{"compound": "Ti5AlSb2", "space_group": "I4/mcm", "method": "DFT-r2SCAN", "maximum phonon frequency [cm⁻¹]": 442, "phonon band centre [cm⁻¹]": 206, "θ_D (from mean phonon frequency) [K]": 395, "largest phonon band gap [cm⁻¹]": 0, "phonon zero-point energy E_ZP [meV/atom]": 38.3, "heat capacity per unit mass at constant volume and 298 K [J/(g K)]": 0.357}
{"compound": "trigonal rubidium sodium rhodium chloride (Rb2NaRhCl6)", "space_group": "P-3m1, #164", "method": "r2SCAN+rVV10", "maximum phonon frequency [cm⁻¹]": 327, "highest zone-center longitudinal optical phonon frequency [cm⁻¹]": 325, "phonon band centre [cm⁻¹]": 159, "θ_D (from mean phonon frequency) [K]": 305, "largest phonon band gap [cm⁻¹]": 49, "phonon zero-point energy E_ZP [meV/atom]": 29.6}
{"compound": "orthorhombic yttrium molybdenum oxide (YMoO3)", "space_group": "Pnma, #62", "method": "r2SCAN+U", "maximum phonon frequency [cm⁻¹]": 686, "highest zone-center longitudinal optical phonon frequency [cm⁻¹]": 684, "phonon band centre [cm⁻¹]": 330, "θ_D (from mean phonon frequency) [K]": 632, "largest phonon band gap [cm⁻¹]": 35, "phonon zero-point energy E_ZP [meV/atom]": 61.3}
{"compound": "trigonal silver nickel gold fluoride (AgNiAuF6)", "space_group": "P-31c, #163", "method": "r2SCAN+U", "maximum phonon frequency [cm⁻¹]": 420, "phonon band centre [cm⁻¹]": 225, "θ_D (from mean phonon frequency) [K]": 431, "largest phonon band gap [cm⁻¹]": 42, "phonon zero-point energy E_ZP [meV/atom]": 41.8, "heat capacity per unit mass at constant volume and 298 K [J/(g K)]": 0.418}
{"compound": "monoclinic strontium scandium aluminum oxide (Sr6Sc2Al4O15)", "space_group": "C2, #5", "method": "DFT-r2SCAN", "maximum phonon frequency [cm⁻¹]": 963, "highest zone-center longitudinal optical phonon frequency [cm⁻¹]": 962, "phonon band centre [cm⁻¹]": 353, "θ_D (from mean phonon frequency) [K]": 678, "largest phonon band gap [cm⁻¹]": 98, "phonon zero-point energy E_ZP [meV/atom]": 65.7}
{"compound": "tetragonal ordered Ge0.5Si0.5O2", "space_group": "I-4, #82", "method": "DFT-r2SCAN", "maximum phonon frequency [cm⁻¹]": 1116, "highest zone-center longitudinal optical phonon frequency [cm⁻¹]": 1115, "phonon band centre [cm⁻¹]": 499, "θ_D (from mean phonon frequency) [K]": 957, "largest phonon band gap [cm⁻¹]": 271, "phonon zero-point energy E_ZP [meV/atom]": 92.8}
{"compound": "Rb3KTl2Cl6", "space_group": "C2/m", "method": "r2SCAN+rVV10", "maximum phonon frequency [cm⁻¹]": 186, "highest zone-center longitudinal optical phonon frequency [cm⁻¹]": 186, "phonon band centre [cm⁻¹]": 93, "θ_D (from mean phonon frequency) [K]": 179, "largest phonon band gap [cm⁻¹]": 0, "phonon zero-point energy E_ZP [meV/atom]": 17.3}
{"compound": "cubic platinum oxide (Pt3O4)", "space_group": "Pm-3n, #223", "method": "DFT-r2SCAN", "remark": "may be too low, without LO-TO splitting", "maximum phonon frequency [cm⁻¹]": 704}
{"compound": "monoclinic yttrium chloride (YCl4)", "space_group": "C2/m, #12", "method": "r2SCAN+rVV10", "maximum phonon frequency [cm⁻¹]": 535, "phonon band centre [cm⁻¹]": 157, "θ_D (from mean phonon frequency) [K]": 300, "largest phonon band gap [cm⁻¹]": 218, "phonon zero-point energy E_ZP [meV/atom]": 29.1, "heat capacity per unit mass at constant volume and 298 K [J/(g K)]": 0.506}
{"compound": "tetragonal Cu2MgSiSe4", "space_group": "I-42m, #121", "method": "DFT-r2SCAN", "maximum phonon frequency [cm⁻¹]": 431, "highest zone-center longitudinal optical phonon frequency [cm⁻¹]": 431, "phonon band centre [cm⁻¹]": 181, "θ_D (from mean phonon frequency) [K]": 347, "largest phonon band gap [cm⁻¹]": 92, "phonon zero-point energy E_ZP [meV/atom]": 33.7}
{"compound": "tetragonal Ba3GeO5", "space_group": "P4/ncc, #130", "method": "DFT-r2SCAN", "maximum phonon frequency [cm⁻¹]": 769, "phonon band centre [cm⁻¹]": 262, "θ_D (from mean phonon frequency) [K]": 502, "largest phonon band gap [cm⁻¹]": 276, "phonon zero-point energy E_ZP [meV/atom]": 48.6, "heat capacity per unit mass at constant volume and 298 K [J/(g K)]": 0.336}
{"compound": "tetragonal La8O8Te3Se", "space_group": "P4/mmm, #123", "method": "DFT-r2SCAN", "maximum phonon frequency [cm⁻¹]": 529, "phonon band centre [cm⁻¹]": 217, "θ_D (from mean phonon frequency) [K]": 417, "largest phonon band gap [cm⁻¹]": 47, "phonon zero-point energy E_ZP [meV/atom]": 40.4, "heat capacity per unit mass at constant volume and 298 K [J/(g K)]": 0.261}
{"compound": "monoclinic nickel manganese oxide (Ni2Mn3O8)", "space_group": "C2/m, #12", "method": "r2SCAN+U", "maximum phonon frequency [cm⁻¹]": 736, "highest zone-center longitudinal optical phonon frequency [cm⁻¹]": 723, "phonon band centre [cm⁻¹]": 418, "θ_D (from mean phonon frequency) [K]": 802, "largest phonon band gap [cm⁻¹]": 0, "phonon zero-point energy E_ZP [meV/atom]": 77.8}
{"compound": "orthorhombic Cu2ZnSiTe2S2", "space_group": "Fmm2, #42", "method": "DFT-r2SCAN", "maximum phonon frequency [cm⁻¹]": 444, "highest zone-center longitudinal optical phonon frequency [cm⁻¹]": 444, "phonon band centre [cm⁻¹]": 183, "θ_D (from mean phonon frequency) [K]": 351, "largest phonon band gap [cm⁻¹]": 73, "phonon zero-point energy E_ZP [meV/atom]": 34.0}
{"compound": "Ba(NO3)Cl", "space_group": "Pnma", "method": "DFT-r2SCAN", "maximum phonon frequency [cm⁻¹]": 1467, "highest zone-center longitudinal optical phonon frequency [cm⁻¹]": 1467, "phonon band centre [cm⁻¹]": 428, "θ_D (from mean phonon frequency) [K]": 821, "largest phonon band gap [cm⁻¹]": 487, "phonon zero-point energy E_ZP [meV/atom]": 79.6}
{"compound": "orthorhombic gadolinium tungsten oxide (Gd2W3O12)", "space_group": "Pbcn, #60", "method": "DFT-r2SCAN", "maximum phonon frequency [cm⁻¹]": 1013, "phonon band centre [cm⁻¹]": 355, "θ_D (from mean phonon frequency) [K]": 681, "largest phonon band gap [cm⁻¹]": 469, "phonon zero-point energy E_ZP [meV/atom]": 66.0, "heat capacity per unit mass at constant volume and 298 K [J/(g K)]": 0.305}